First-principles data

| Compound | System | Method | Remark | Result |
|---|---|---|---|---|
| hydroxylated m-ZrO2(-111) with 4.5 bridging OH/nm² | reaction [C2H5O]* + Ru(EtCp)2 → EtCp* + [C2H5O]Ru(EtCp) (Ru(EtCp)2 = bis(ethylcyclopentadienyl)ruthenium) at a full inhibitor layer of ethanol (bound by EtOH + OH* → C2H5O* + H2O; 4.5 per nm²), less one molecule per cell,, 1.33 nm² supercell | HSE06-D3(BJ)//r2SCAN+rVV10 | not checked against measurements; the separated products may be too high | reaction energy from the separated reactants to the separated products 3.00 eV |
| Cl_O in a-InGaZnO4 | at an O site originally bonded to In at 2.06 Å, Zn at 2.16 Å, In at 2.21 Å, In at 2.24 Å, Fermi level at the conduction band minimum, against ½Cl2 and ½O2 | HSE06 | a learned potential made the glass; not checked against measurements; one site in one model; the ion has left its site, so it's more like an interstitial near a neutral vacancy; includes a lasting rearrangement of the glass | formation energy of the defect in the -1 charge state 2.65 eV |
| CO adsorbed on AlN(0001) with NH2 on 3/4 of the top Al atoms and NH3 on the remaining 1/4 | molecularly adsorbed at 1.00 per nm² | ωB97M-V//r2SCAN+rVV10 | not checked against measurements; the slab has an unscreened polarization field | adsorption energy E_ads (negative = exothermic) -0.14 eV |
| clean (110) surface of molybdenum | tricarbonyl(trimethylenemethane)ruthenium adsorbed on a full inhibitor layer of trimethoxy(propyl)silane (bound by Si(nPr)(OMe)3 → SiC5H13O2* + CH2O* + ½ H2; 2.0 per nm²), less one molecule per cell,, 1.54 nm² supercell | r2SCAN+rVV10 | not checked against measurements; the adsorbed molecule has taken so much charge that it has all but reacted | energy change on adsorption of the intact molecule (negative if bound) -5.48 eV |